DFT results

We ran r²SCAN on tetragonal La2RuRh3P4 (P-4m2) and found that its magnitude of e²qQ/h at the Ru site is 60.0 MHz and its highest pure quadrupole resonance frequency of ruthenium is 18.0 MHz.